polar orthorhombic HfO₂ with Ce substituting for 6.25% of the cations, (001) film, -1% biaxial strain, Hf₃₀Ce₂O₆₄ SQS cell, homogeneous polarization switching via the tetragonal phase by r2SCAN meta-GGA (remark: not checked against measurements) => switching barrier 74.3 meV per formula unit, energy of the reversed state relative to the start, with the dopants left in place 3.2 meV per formula unit, spontaneous polarization (half the charge switched along c) 52.8 μC/cm²
transition state 3 of the Si(NH₂)₃-NHCH₃ + OH⁻ reaction in water (Si–N scission pathway, cluster model of SiCN), 3 further explicit waters, etchant at 1 mol/L, associative path; at this point: Si-N breaks by B3LYP-D4/C-PCM => Si-N distance (bond to the leaving group) 3.047 Å, magnitude of the imaginary frequency 37 cm-1
*SiBr₂I₂ → *SiBrI₂ + *Br on C54-TiSi₂(111) (Si-terminated) by RPBE//rev-vdW-DF2 (remark: the path may rise further; only an estimate, as no saddle converged; further bonds break past the saddle) => energy of the transition state relative to the gas-phase reactant 0.88 eV
the aqueous conversion of [Ta(NH2O)(OH)4(H2O)] (distorted pentagonal bipyramidal, singlet, ligand bound by 1 O on N and 1 amine N) to [Ta(NH2OH)(OH)5] (octahedral, singlet, ligand bound by 1 amine N, protonated at O on N), balanced by liquid water; ligand, in any protonation state: hydroxylamine by LC-ωPBE-D3(BJ)/SMD//B3LYP-D4 with no outer waters (remark: not checked against measurements) => standard Gibbs energy change at 25 °C 12.9 kJ/mol
gas-phase reaction Hf(CH3O)(MeCp)2(CH3) + cyclo[NHSiH2NHSiH2] → Hf(NHSiH2NHSiH2OCH3)(MeCp)2(CH3), second reactant: a molecular model of a silazane ring of two Si; surface modeled: silicon nitride by ωB97X-D3(BJ) => Hf-O distance (broken bond, in the product) 4.09 Å, Hf-O Mayer bond order (broken bond, in the product) 0.00, Hf-N distance (new bond in the product) 2.09 Å, Hf-N Mayer bond order (new bond in the product) 0.98, Si-O distance (new bond in the product) 1.65 Å, Si-O Mayer bond order (new bond in the product) 1.10
pristine NiO(100) surface, top Ni atom (originally bonded to 5 O) carrying 2 Me2amd (the surface has 2 H on its O atoms; Me2amd = N,N'-dimethylacetamidinate), 1.38 nm² supercell by r²SCAN+rVV10 (remark: crowded by its periodic images) => Bader charge of the Ni atom 1.11 e, total Bader charge of the ligands -1.11 e, outward displacement of the Ni atom 1.09 Å, length of the Ni atom's shortest bond to the surface 1.92 Å, number of the Ni atom's remaining bonds to the surface 2
monoclinic HfO2 (P21/c), Au on Hf's site, in its lowest form at each charge by HSE06 hybrid DFT (remark: not checked against measurements) => change in formation energy at a hydrostatic volume change of -1.5% (charge +1, Fermi level at the valence band top) 2 meV, change in formation energy at a hydrostatic volume change of +1.5% (charge +1, Fermi level at the valence band top) -14 meV, change in formation energy at -2% biaxial strain in the (001) plane (charge +1, Fermi level at the valence band top) -273 meV, change in formation energy at +2% biaxial strain in the (001) plane (charge +1, Fermi level at the valence band top) 149 meV, change in formation energy at -1% strain under uniaxial stress along [100] (charge +1, Fermi level at the valence band top) -22 meV, change in formation energy at +1% strain under uniaxial stress along [100] (charge +1, Fermi level at the valence band top) 20 meV
the third transition state in the aqueous cleavage of the Si-O bond of Si(OSiH3)F2-OSiH3 (a cluster model of SiO2) by HF, 3 further explicit waters, etchant at 1 mol/L, associative path; at this point: Si-O breaks by ωB97M-V/SMD//B3LYP-D4 => Si-O Wiberg bond order (bond to the leaving group) 0.22, intrinsic atomic orbital charge on the central Si 2.07 e, intrinsic atomic orbital charge on the leaving O -0.87 e